Computed values

Task: estimate the r2SCAN-D4//ωB97X-D3(BJ) result for the dissociative attachment reaction e⁻ + [NbCl5]2(g) → NbCl5⁻(g) + NbCl5(g) (remark: not checked against measurements).
Answer: thermochemical threshold E_th(0 K) -2.48 eV

Task: estimate the harmonic transition-state theory on RPBE//rev-vdW-DF2 result for CHCHC* dissociation to CHC* + CH* on Si-precovered CoSi(100) (Co/Si termination, 16.2 Si adatoms nm⁻²) (1.17 nm² cell) (remark: the surface itself rearranges; the layer rearranges into a lower form than its reference; the layer is metastable; only an estimate, as no saddle converged).
Answer: log10 of the rate constant of the forward reaction in s⁻¹ at 200 °C -3.3, log10 of the rate constant of the forward reaction in s⁻¹ at 300 °C -0.4, log10 of the rate constant of the forward reaction in s⁻¹ at 400 °C 1.6 and log₁₀(k_−1/s⁻¹), reverse step, per site with θ = 1 for each reacting adsorbate, T = 300 °C -5.7

Task: estimate the RPBE on rescaled r2SCAN geometries result for Cu (Fm-3m) (remark: not checked against measurements).
Answer: bulk ballistic conductance per unit area along [1-21] at 300 K 1.07 ×10¹⁵ S/m²

Q: What does r2SCAN give for a Zn atom (bonded to 4 O at 1.91 to 2.07 Å) in amorphous In-Ga-Zn-O (In:Ga:Zn = 2:1:2) (defect-free, quenched sample 1) (remark: such values missed their lab check; a learned potential made the glass)?
A: The C_Q (e²qQ/h) of ⁶⁷Zn is 21.0 MHz and the η_Q is 0.46.

Task: estimate the CCSD(T)//PBE0-D3(BJ) result for the gas-phase reaction Sb(OMe)3 + NH3 → Sb(NH2)(OMe)2 + MeOH (remark: not checked against measurements).
Answer: ΔH_rxn at 298 K 31.3 kJ/mol

Q: What does ωB97M-V//ωB97X-D3(BJ) give for gaseous TiO(OH) (name: hydroxooxotitanium) (remark: a ground state's spin is unsure)?
A: The negative-ion energy change on relaxing from the neutral's geometry is -0.11 eV.

Q: What does DD-PBE0 on HSE06 geometries give for the Sn(Si)–Zn(Si) pair in diamond cubic Si (Fd-3m) (charge -1, spin 1/2, about C3v symmetry, nucleus: Si with 1 Zn at 2.33 Å and 3 Si at 2.33 to 2.35 Å, 3.83 Å from the atom with the most spin, mean of 3 alike)?
A: The net unpaired spin inside the atomic Voronoi polyhedron is 0.030 electrons.

Task: estimate the scalar-relativistic r2SCAN result for an isolated pair of neutral Cu and Hg atoms (lowest electronic state found, relative to the separate atoms) (remark: not checked against measurements).
Answer: energy relative to the separated atoms at R = 0.35 Å 8123.1 eV, energy relative to the separated atoms at R = 0.4 Å 5543.7 eV, energy relative to the separated atoms at R = 0.45 Å 3914.5 eV, energy relative to the separated atoms at R = 0.5 Å 2818.2 eV, energy relative to the separated atoms at R = 0.6 Å 1485.9 eV and energy relative to the separated atoms at R = 0.7 Å 820.9 eV

Task: estimate the HSE06 result for interstitial F in zinc-blende InP (F-43m) (charge -1).
Answer: direction-independent on-site spring constant k of fluorine 4.0 eV/Å²

Q: What does transition-state theory on r2SCAN+rVV10 give for the reaction Ru(tmm)(CO)3 → Ru(tmm)(CO)2* + CO* (Ru(tmm)(CO)3 = tricarbonyl(trimethylenemethane)ruthenium) at a full inhibitor layer of (dimethylamino)trimethylsilane (bound by SiMe3(NMe2) → SiC5H14N* + ½ H2; 2.0 per nm²) on bare Co(0001) (1.47 nm² cell, gas at 10 Pa) (remark: not checked against measurements; from a constrained structure, not a true saddle; the inhibitors move aside, over an unknown barrier; the top may be a constrained point on the way into the layer; with estimated vibrations)?
A: The Arrhenius activation energy referenced to the adsorbed state at 250 °C is 0.32 eV, the log10 of the attempt frequency for reaction from the adsorbed state in s⁻¹ at 250 °C is 11.7, the common logarithm of the forward reaction rate coefficient (per second, from the adsorbed state) at 250 °C is 8.6, the log10 of the reverse rate constant in s⁻¹ at 250 °C is -2.6 and the log10 of the reactive uptake coefficient at 250 °C is -3.4.

Q: What does LDA on r2SCAN+rVV10 geometries give for a slab model of the monoclinic Hf0.5Zr0.5O2 (-111) surface (P21/c, free-standing, 6 cation layers) (Hf and Zr in alternate planes, bare, doped with 2 La for Hf and 1 O vacancy per 44 Å² cell, dopants in the second cation layer) (remark: not checked against measurements; includes a move of the O vacancy to the surface)?
A: The La dopant formation energy with hexagonal La2O3 as source and monoclinic HfO2 as sink is 0.360 eV per La and the ΔE_vac(doped) − ΔE_vac(undoped) with ΔE_vac taken as dopant-side face minus far face is -0.06 eV.

Q: What does scalar-relativistic LDA give for a pair of neutral Re and Pt atoms in vacuum (lowest electronic state found, relative to the separate atoms) (remark: not checked against measurements)?
A: The energy relative to the separated atoms at R = 0.45 Å is 7668.6 eV, the energy relative to the separated atoms at R = 0.5 Å is 5369.4 eV, the energy relative to the separated atoms at R = 0.6 Å is 2723.9 eV, the energy relative to the separated atoms at R = 0.7 Å is 1493.5 eV, the energy relative to the separated atoms at R = 0.8 Å is 853.4 eV and the energy relative to the separated atoms at R = 0.9 Å is 501.0 eV.

Task: estimate the B2GP-PLYP-D3(BJ)//ωB97X-D3(BJ) result for gaseous (CF3)2C=CH2 (name: hexafluoroisobutene) (remark: not checked against measurements).
Answer: negative-ion vertical detachment energy 0.90 eV

Task: estimate the DD-PBE0 on HSE06 geometries result for Ga on Zn's site next to a vacancy of In in InGaZnO4 (P2/m) (Ga and Zn ordered in rows, charge -1, spin 1/2, on the In site with 6 O at a mean 2.19 Å, about Cs symmetry, nucleus: Ga with 4 O at 1.81 to 1.90 Å, part of the defect, 5.72 Å from the atom with the most spin).
Answer: nuclear quadrupole coupling constant (NQCC) of gallium-69 -12.8 MHz and net unpaired spin inside the atomic Voronoi polyhedron 0.000 electrons

Task: estimate the LAK on r2SCAN geometries result for an O atom (bonded to 2 Ga and 1 Zn; 3.88 Å from the defect) at an O vacancy holding one H (charge -1; as H on metal; the missing O was bonded to 2 Ga and 2 Zn; nearest metals Ga at 1.4 Å, Ga at 1.7 Å, Ga at 2.1 Å, Ga at 3.0 Å and Ga at 3.6 Å) in amorphous Ga-Zn mixed oxide with a molar Ga-to-Zn ratio of 5:1 (remark: such values missed their lab check; a learned potential made the glass; metals trap two of the electrons, and in HSE06 such forms are almost never as stable as charge +1; the sign means little, as η is near 1).
Answer: ¹⁷O QCC (C_Q) -3.86 MHz

Task: estimate the r2SCAN+rVV10 result for the etch step (*N)SiF3 + H2O(g) + H2O(g) → *NH + H2O(g) + SiF3(OH)(g) (H2O breaking the last Si-N back bond, with a second H2O as the proton's relay; once the site has reacted with 2 HF; the site also has a dative bond) on NH2/NH-terminated β-Si3N4(0001) (6.0 and 6.0 nm⁻², respectively) (1.50 nm² cell) (remark: other bonds change too; the reference surface relaxed to a lower form).
Answer: zero-point correction to the activation barrier from the adsorbed state -0.11 eV, zero-point energy correction to the transition-state energy, relative to the separated reactants 0.09 eV and ZPVE correction to ΔE_rxn (separated products relative to separated reactants) 0.06 eV

Q: What does transition-state theory on HSE06-D3(BJ)//r2SCAN+rVV10 give for the reaction [C5H13O2Si]* + Ru(PhEt)(Et-chd) → [C5H13O2Si]Ru(PhEt)* + Et-chd (Ru(PhEt)(Et-chd) = (1-ethyl-1,4-cyclohexadiene)(ethylbenzene)ruthenium) at a full inhibitor layer of trimethoxy(propyl)silane (bound by Si(nPr)(OMe)3 + H* → SiC5H13O2* + CH4O; 2.8 per nm²), less one molecule per cell, on amorphous SiO2 with 4.1 OH per nm² (1.45 nm² cell, gas at 10 Pa) (remark: not checked against measurements; from a constrained structure, not a true saddle; one patch of a glass that a learned potential made; the constraint may raise the top; the products lie above the transition state; the separated products may be too high; the slab has a lower form; with estimated vibrations)?
A: The log10 of the site-normalised net rate (s⁻¹) at 150 °C, parallel reactions not considered is -28.8, the log10 of the site-normalised net rate (s⁻¹) at 250 °C, parallel reactions not considered is -23.7 and the log10 of the site-normalised net rate (s⁻¹) at 350 °C, parallel reactions not considered is -20.3.

Task: estimate the optB88-vdW//rev-vdW-DF2 result for PF3 on the (110) surface of molybdenum precovered with 3.4 iodine atoms per nm² (1.75 nm² cell) (remark: the same calculation in rev-vdW-DF2 missed its lab check on clean surfaces; the clean surface's cell may differ in width).
Answer: ΔΔE_ads vs. clean surface (positive = weaker binding) -0.11 eV

Q: What does scalar-relativistic LDA give for a pair of neutral Fe and Hg atoms in vacuum (lowest electronic state found, relative to the separate atoms) (remark: not checked against measurements)?
A: The energy relative to the separated atoms at R = 0.35 Å is 7454.1 eV, the energy relative to the separated atoms at R = 0.4 Å is 5062.4 eV, the energy relative to the separated atoms at R = 0.45 Å is 3562.5 eV, the energy relative to the separated atoms at R = 0.5 Å is 2574.3 eV, the energy relative to the separated atoms at R = 0.6 Å is 1384.9 eV and the energy relative to the separated atoms at R = 0.7 Å is 763.9 eV.

Q: What does scalar-relativistic ωB97M-V give for a pair of neutral Cr and Mo atoms in vacuum (lowest electronic state found, relative to the separate atoms) (remark: not checked against measurements)?
A: The energy relative to the separated atoms at R = 1.2 Å is 29.78 eV, the energy relative to the separated atoms at R = 1.3 Å is 15.66 eV, the energy relative to the separated atoms at R = 1.4 Å is 7.642 eV, the energy relative to the separated atoms at R = 1.5 Å is 3.436 eV, the energy relative to the separated atoms at R = 1.6 Å is 1.259 eV and the energy relative to the separated atoms at R = 1.8 Å is -0.408 eV.

Task: estimate the r2SCAN result for a Ga atom (bonded to 4 O; 2.37 Å from the defect) at an O vacancy holding two H (charge +2; as one H on metal and a hydroxyl; the missing O was bonded to 2 In and 1 Ga; nearest metals Ga at 1.9 Å, In at 2.1 Å, In at 2.2 Å, Ga at 3.2 Å and Ga at 3.2 Å) in amorphous In-Ga-Zn-O (In:Ga:Zn = 1:3:2) (remark: such values missed their lab check; a learned potential made the glass).
Answer: NQCC C_Q for Ga-71 -19.4 MHz and η_Q 0.38

Q: What does ωB97X-D3(BJ) give for gaseous ZnBrI (name: bromoiodozinc)?
A: The ω_harm (mode 1 of 4, numbered by increasing wavenumber) is 74 cm-1, the ω_harm (mode 2 of 4, numbered by increasing wavenumber) is 75 cm-1, the ω_harm (mode 3 of 4, numbered by increasing wavenumber) is 192 cm-1 and the ω_harm (mode 4 of 4, numbered by increasing wavenumber) is 389 cm-1.

Q: What does rev-vdW-DF2 give for the surface reaction cyclo[CH(SiI)CHCHCHCH]* → cyclo[CH(Si)CHCHCHCH]* + I* on a δ-Ni2Si(100) surface terminated by Ni (axes chosen so that b < a < c)?
A: The d_TS(I-Si), breaking bond is 3.04 angstrom, the magnitude of the imaginary frequency at the transition state in the rigid-slab approximation is 40 cm-1, the net QTAIM charge on the adsorbate in the transition state is -0.13 e and the ZPE(TS) − ZPE(reactant state) is 0.00 eV.

Q: What does r2SCAN+rVV10 give for antipolar orthorhombic (Pbca) ZrO2 with Ba on 3.12% of the cation sites and compensating vacancies on 1.56% of the O sites (clamped to the polar phase's (001) plane at -2% biaxial strain, in its own lowest orientation, one quasi-random Zr31BaO63 cell) (remark: not checked against measurements)?
A: The ΔE vs. polar Pca21 film is -42.7 meV per formula unit.